Simulation summary

At the DFT-PBE level, hexagonal close-packed Rh (under uniaxial strain of +2.4% in the [11-20] direction) shows a density of states within about 0.2 eV of the Fermi energy of 1.786 states/eV per atom, an energy relative to the unstrained structure of 7.352 meV per atom and a tension-positive uniaxial stress of 6.907 GPa.
According to DFT-PBE, RuNiAl3 (I4mm) has a density of states within about 0.2 eV of the Fermi energy of 0.318 states/eV per atom, an isotropic shear modulus μ (Hill approximation) of 84.93 GPa, a VRH-averaged elastic modulus E of 216.2 GPa, a single-crystal elastic constant C11 of 248.2 GPa, a single-crystal elastic constant C12 of 128.8 GPa and a single-crystal elastic constant C13 of 104.3 GPa.
At the DFT-PBE level, AgIn4AuSn4 (C2) ((010)-plane biaxial strain: +2.4%, cell clamped out of plane) (remark: doubtful) shows a density of states within about 0.2 eV of the Fermi energy of 0.471 states/eV per atom.
At the TPSS level, Li2AgP (P6_3/mmc) (at p = 4.5 GPa) shows a density of states within about 0.2 eV of the Fermi energy of 0.075 states/eV per atom.
At the DFT-PBEsol level, WSeO6 (Pmm2) shows a density of states within about 0.2 eV of the Fermi energy of 0.382 states/eV per atom.
According to WC, RuCo (R-3m) (fixed RuIr cell) has a density of states within about 0.2 eV of the Fermi energy of 1.705 states/eV per atom, an average Fermi velocity of 3.411 10⁵ m/s, a spin polarization ratio near the Fermi energy of -19.84 % and a largest atomic spin magnetic moment of 1.478 μ_B.
At the revPBE level, MgGePBi (R3m) (at 2 GPa) (remark: doubtful) shows a density of states within about 0.2 eV of the Fermi energy of 0.360 states/eV per atom.
At the DFT-PBEsol level, Pt2Si (I4/mmm) (biaxially strained by +0.5% in the (001) plane) shows a density of states within about 0.2 eV of the Fermi energy of 0.263 states/eV per atom, an average Fermi velocity of 9.962 10⁵ m/s, an energy relative to the unstrained structure of 0.708 meV per atom and a mean in-plane normal stress in the tension-positive convention of 1.487 GPa.
According to PW91, TiTaSi2 (Pmmm) has a density of states within about 0.2 eV of the Fermi energy of 0.539 states/eV per atom and an average Fermi velocity of 5.285 10⁵ m/s.
According to DFT-PBEsol, W3Mo2 (C2/m) (-1% biaxial strain in the (010) plane) has a density of states within about 0.2 eV of the Fermi energy of 0.530 states/eV per atom.
At the DFT-PBE level, Hf4TiC2N3 (R3m) (under uniaxial strain of +0.75% in the [0001] direction) shows a density of states within about 0.2 eV of the Fermi energy of 0.255 states/eV per atom.
At the revPBE level, Ge3Si2C (P3m1) ((0001)-plane biaxial strain: -1.5%, cell clamped out of plane) shows a density of states within about 0.2 eV of the Fermi energy of 0.089 states/eV per atom.